Computed values

* VYS<sub>6</sub>, two-dimensional structure: DFT-LDA (remark: not the ground state; doubtful) work function 6.0 eV
* CuO, two-dimensional structure, keeping the SnO lattice: DFT (PBE) work function 4.9 eV
* WVTe4, sheet: DFT-LDA (remark: doubtful) work function 5.0 eV
* ordered Zr<sub>0.5</sub>Ti<sub>0.5</sub>SSe, two-dimensional structure, +1% uniaxial strain along the shortest lattice vector: DFT (PBEsol) work function 5.5 eV
* NiO, two-dimensional structure, ε<sub>biax</sub> = -2% in plane: PW91 work function 4.9 eV
* TaWS4, sheet: r2SCAN meta-GGA work function 6.0 eV
* MoTe2, sheet, +1.5% biaxial strain in its plane: DFT (PBEsol) work function 4.6 eV
* CoBrCl, two-dimensional structure, ε<sub>biax</sub> = +1.5% in plane: DFT (PBEsol) work function 5.9 eV
* SnHfSe<sub>2</sub>Te<sub>2</sub>, two-dimensional structure, keeping the HfTiSe<sub>2</sub>Te<sub>2</sub> lattice: DFT (PBEsol) (remark: doubtful) work function 4.8 eV
* SnZrS<sub>2</sub>Se<sub>2</sub>, two-dimensional structure, ε<sub>biax</sub> = -3% in plane: RPBE (remark: doubtful) work function 5.6 eV
* WTaSe<sub>4</sub>, two-dimensional structure, +4.8% uniaxial strain along the shortest lattice vector: DFT (PBEsol) work function 5.4 eV
* FeCl2, sheet: r²SCAN+rVV10 work function 5.4 eV
* HfTiSe2Te2, sheet, +1.5% uniaxial strain along a shortest lattice vector: r2SCAN meta-GGA (remark: doubtful) work function 4.9 eV
* MoW<sub>2</sub>Ta<sub>2</sub>S<sub>10</sub>, two-dimensional structure: r2SCAN meta-GGA work function 5.9 eV
* WVSe<sub>4</sub>, two-dimensional structure, ε<sub>biax</sub> = +2% in plane: DFT (PBEsol) work function 5.4 eV
* Hf2TiSe3Te3, sheet, +0.5% biaxial strain in its plane: r2SCAN meta-GGA work function 5.0 eV
* FeAlO2Cl2, sheet: revPBE (remark: not the ground state; doubtful) work function 6.2 eV
* TaHf<sub>3</sub>S<sub>6</sub>Se<sub>2</sub>, two-dimensional structure, ε<sub>biax</sub> = +3% in plane: DFT (PBEsol) work function 5.2 eV
* ordered W<sub>0.25</sub>Mo<sub>0.75</sub>Se<sub>0.25</sub>Te<sub>1.75</sub>, two-dimensional structure, ε<sub>biax</sub> = +1.5% in plane: RPBE (remark: doubtful) work function 4.4 eV
* SnHf<sub>3</sub>Se<sub>2</sub>S<sub>6</sub>, two-dimensional structure, ε<sub>biax</sub> = +3% in plane: DFT (PBE) work function 6.5 eV
* HfSeTe, sheet, +1.2% biaxial strain in its plane: DFT (PBE) work function 4.8 eV
* FeTaSe4, sheet: DFT (PBE) work function 4.7 eV
* NbSSe, two-dimensional structure: DFT (PBE) (remark: doubtful) work function 5.6 eV
* WTe2, sheet, +1.5% biaxial strain in its plane: r2SCAN meta-GGA (remark: doubtful) work function 4.8 eV
* HfZrTaSe6, sheet: DFT (PBE) work function 5.0 eV
* ReSSe, sheet, on the lattice of WSSe: r²SCAN+rVV10 (remark: doubtful) work function 4.4 eV
* SnWZr<sub>2</sub>Se<sub>8</sub>, two-dimensional structure: DFT (PBEsol) work function 5.2 eV
* GeSb<sub>2</sub>Se<sub>4</sub>, two-dimensional structure: DFT (PBE) (remark: doubtful) work function 5.6 eV
* Nb2S3Se, sheet, +4.8% biaxial strain in its plane: DFT-LDA work function 6.3 eV
* VZrSe<sub>2</sub>Te<sub>2</sub>, two-dimensional structure, ε<sub>biax</sub> = +1.6% in plane: PW91 (remark: doubtful) work function 4.9 eV
* MoTaS<sub>4</sub>, two-dimensional structure, +1% in-plane uniaxial strain perpendicular to the shortest lattice vector, other dimensions fixed: PBE+SOC work function 6.0 eV
* NbSe<sub>2</sub>, two-dimensional structure: DFT (PBEsol) work function 5.6 eV